| compound | symmetry | system | method | result |
|---|---|---|---|---|
| Ti4N2PSb | P-6m2 | substitutional carbon on the phosphorus site (CP), 1 in 4 | r²SCAN | unit cell dimension a 3.183 Å; lattice parameter c 11.89 Å; mean dopant-site bond length (CN = 6) 2.325 Å; volume change per atom -1.967 % |
| CuAl3 | P-3m1 | Si substituting for Al (site 3 of 7), 8.33% Si | r²SCAN | unit cell dimension a 2.799 Å; lattice parameter c 34.21 Å; mean dopant-site bond length (CN = 12) 2.757 Å; volume change per atom -1.027 % |
| Ca2AuCu3Ge4 | P-4m2 | Pt substituting for Au, 1 in 4 | r²SCAN | unit cell dimension a 4.177 Å; lattice parameter c 10.26 Å; mean dopant-site bond length (CN = 4) 2.470 Å; volume change per atom -0.565 % |
| HfSn2S3Se3 | - | sheet | HSE06 | unit cell dimension a 3.733 Å; cell parameter along the b axis 19.50 Å; thickness d from the bottommost to the topmost atom 3.093 Å |
| V2Pt3 | I4/mmm | - | r²SCAN | unit cell dimension a 2.711 Å; lattice parameter c 19.40 Å |
| ordered CoGa0.25Al0.75 | Pmmm | - | r²SCAN | unit cell dimension a 2.832 Å; cell parameter along the b axis 3.996 Å; lattice parameter c 7.996 Å |
| MgC2 | P42/mnm | substitutional tantalum on the magnesium site (TaMg), 1 in 16 | HSE06 | unit cell dimension a 3.928 Å; lattice parameter c 4.878 Å; mean dopant-site bond length (CN = 2) 2.188 Å; volume change per atom -1.421 % |
| ordered LaAu2Ga1.5Al0.5 | C222 | substitutional palladium on the gold site (PdAu) (site 2 of 3), 1 in 12 | r²SCAN | unit cell dimension a 6.261 Å; cell parameter along the b axis 6.325 Å; lattice parameter c 10.46 Å; mean dopant-site bond length (CN = 4) 2.567 Å; volume change per atom -0.470 % |